Simulation summary

We ran DFT-HSE06 on F on O's site next to Sn on Hf's site in monoclinic HfO2 (P21/c) (remark: shallow levels aren't counted) and found that its upper limit of the stable charge-state range is 1 e and its lowest stable net charge is -1 e.